Computed values

- triclinic CHf<sub>3</sub>N<sub>6</sub>Zr<sub>4</sub> (P1), neutral Zr vacancy (VZr) (site 2 of 4), supercell size: 28 atoms: DFT-PBEsol density of states within about 0.4 eV of the Fermi level 0.255 states/eV per atom
- monoclinic Ge<sub>3</sub>Pt<sub>6</sub>Si (C2/m), neutral Pt antisite on the Ge site (PtGe) (8-fold site), supercell size: 30 atoms: DFT (LDA) density of states within about 0.4 eV of the Fermi level 0.350 states/eV per atom
- tetragonal Rh<sub>4</sub>SiSnZn<sub>2</sub> (P4/mmm), substitutional Bi impurity at the Sn site (BiSn), 1 out of 4: DFT (LDA) density of states within about 0.4 eV of the Fermi level 0.348 states/eV per atom
- monoclinic Al<sub>6</sub>CuRu (P2/m), neutral Cu antisite on the Ru site (CuRu), supercell size: 32 atoms: DFT-HSE06 density of states within about 0.4 eV of the Fermi level 0.306 states/eV per atom
- L12 Pt3Sn (Pm-3m): DFT-PBEsol density of states within about 0.4 eV of the Fermi level 0.341 states/eV per atom
- TaSi2 (P3212), Ga substituting for Si, 1 in 18: TASK density of states within about 0.4 eV of the Fermi level 0.258 states/eV per atom
- tetragonal P<sub>2</sub>Ru<sub>2</sub>Yb (I4/mmm), neutral P vacancy (VP), supercell size: 25 atoms: optB88-vdW density of states within about 0.4 eV of the Fermi level 0.504 states/eV per atom
- cubic AlCuScZn (F-43m): DFT-PBEsol density of states within about 0.4 eV of the Fermi level 0.295 states/eV per atom
- tetragonal B<sub>3</sub>CCr<sub>8</sub> (P422): DFT-r2SCAN density of states within about 0.4 eV of the Fermi level 0.770 states/eV per atom, energy of mixing from Cr2B and Cr2C in the I4/mcm structure -5.024 meV/atom
- rhombohedral AuNi<sub>3</sub>PtSc (R3m): r2SCAN+rVV10 density of states within about 0.4 eV of the Fermi level 0.867 states/eV per atom
- hexagonal LaRh<sub>6</sub>SbSi<sub>3</sub> (P-6m2): DFT-HSE06 density of states within about 0.4 eV of the Fermi level 0.297 states/eV per atom
- monoclinic Mo<sub>10</sub>PSi<sub>5</sub> (C2), neutral Mo vacancy (VMo) (15-fold site), supercell size: 32 atoms: DFT-r2SCAN density of states within about 0.4 eV of the Fermi level 0.604 states/eV per atom
- Y5Ir3 (P63/mcm), Hf substituting for Y (14-fold site), 1 in 20: HSE12s density of states within about 0.4 eV of the Fermi level 0.629 states/eV per atom
- trigonal NbS (P3m1): GAM density of states within about 0.4 eV of the Fermi level 0.654 states/eV per atom
- triclinic Ni<sub>12</sub>P<sub>5</sub> (P-1): DFT (LDA) density of states within about 0.4 eV of the Fermi level 0.554 states/eV per atom
- monoclinic Si<sub>2</sub>Zr (C2/c), substitutional Bi impurity at the Si site (BiSi) (next to 4 Si and 4 Zr), 1 out of 20: optB88-vdW density of states within about 0.4 eV of the Fermi level 0.328 states/eV per atom
- tetragonal BiIn (P4/nmm), substitutional Zr impurity at the In site (ZrIn), 1 out of 16: DFT-PBEsol density of states within about 0.4 eV of the Fermi level 0.464 states/eV per atom
- hexagonal CNbSnV (P-6m2), neutral Nb vacancy (Vac<sub>Nb</sub>), supercell size: 32 atoms: TM density of states within about 0.4 eV of the Fermi level 0.667 states/eV per atom
- monoclinic SiV<sub>3</sub> (C2): DFT-HSE06 density of states within about 0.4 eV of the Fermi level 0.536 states/eV per atom
- Ta4W2Mo3 (P-3m1): DFT-PBEsol density of states within about 0.4 eV of the Fermi level 0.590 states/eV per atom
- rhombohedral Fe<sub>3</sub>MnNi<sub>3</sub> (R3m): DFT-r2SCAN density of states within about 0.4 eV of the Fermi level 0.923 states/eV per atom, spin polarisation near the Fermi level -40.23 %, largest spin moment on one atom 2.735 μB
- tetragonal AgGe<sub>2</sub>Hf (P4/nmm): GAM density of states within about 0.4 eV of the Fermi level 0.374 states/eV per atom
- monoclinic O<sub>8</sub>W<sub>3</sub> (P2/c), substitutional Ta impurity at the W site (TaW) (site 1 of 2), 8.33% Ta substitution: r2SCAN+SOC (remark: doubtful: the average over energy may be far from the value at the Fermi level itself, and can even change the other way) density of states within about 0.4 eV of the Fermi level 0.350 states/eV per atom
- LaPdZnGe2 (I-4m2), neutral Zn-on-Pd antisite, 25-atom cell: rev-vdW-DF2 (remark: doubtful: the average over energy may be far from the value at the Fermi level itself, and can even change the other way) density of states within about 0.4 eV of the Fermi level 0.260 states/eV per atom
- monoclinic P<sub>3</sub>S<sub>4</sub>Sc<sub>8</sub> (C2/m), neutral S vacancy (VS) (site 2 of 3), supercell size: 30 atoms: MS-B86bl density of states within about 0.4 eV of the Fermi level 0.446 states/eV per atom
- rhombohedral Bi<sub>3</sub>La<sub>8</sub>SnTe<sub>4</sub> (R-3m), neutral La vacancy (VLa) (next to 3 Bi and 3 Te), supercell size: 32 atoms: DFT-HSE06 density of states within about 0.4 eV of the Fermi level 0.242 states/eV per atom
- Zr8OsRu (P-1): r2SCAN+SOC density of states within about 0.4 eV of the Fermi level 1.018 states/eV per atom
- orthorhombic Mo<sub>5</sub>NbTi<sub>3</sub> (Imm2): DFT-PBEsol density of states within about 0.4 eV of the Fermi level 1.039 states/eV per atom, energy of mixing from Nb4Mo5 and Ti4Mo5 in the I4/mmm structure 1.471 meV/atom
- orthorhombic Ag<sub>7</sub>Au<sub>2</sub>Sn<sub>3</sub> (Amm2), substitutional Al impurity at the Sn site (AlSn) (next to 6 Ag and 6 Sn), 1 out of 9: DFT-r2SCAN density of states within about 0.4 eV of the Fermi level 0.288 states/eV per atom
- trigonal AlC<sub>2</sub>MoNb<sub>2</sub> (P3m1), neutral Nb vacancy (VNb) (site 4 of 4), supercell size: 48 atoms: r2SCAN+SOC (remark: doubtful: the cells may differ in a second way, such as a distortion that only some of them made, so their differences needn't come from the stated change) density of states within about 0.4 eV of the Fermi level 0.448 states/eV per atom
- orthorhombic Al<sub>3</sub>Fe<sub>4</sub>Ga (Pmmm): BEEF-vdW density of states within about 0.4 eV of the Fermi level 1.100 states/eV per atom, spin polarisation near the Fermi level -58.65 %, largest spin moment on one atom 0.996 μB
- tetragonal La<sub>3</sub>N<sub>3</sub>Ni<sub>2</sub>Sb<sub>2</sub> (I4/mmm): r2SCAN+rVV10 density of states within about 0.4 eV of the Fermi level 0.272 states/eV per atom